DFT results

r2SCAN meta-GGA predicts that orthorhombic Y₂Rh₄PtB₄ (space group No. 69) has a second-order elastic constant C44 of 64.5 GPa, a second-order elastic constant C55 of 93.4 GPa and a second-order elastic constant C66 of 69.1 GPa.
r2SCAN meta-GGA predicts that Na3Ca2OsO6 (space group C2/m) has a second-order elastic constant C44 of 33.1 GPa, a second-order elastic constant C55 of 41.7 GPa, a second-order elastic constant C66 of 65.3 GPa, a second-order elastic constant C15 of 0.5 GPa, a second-order elastic constant C25 of -6.2 GPa and a second-order elastic constant C35 of -5.2 GPa.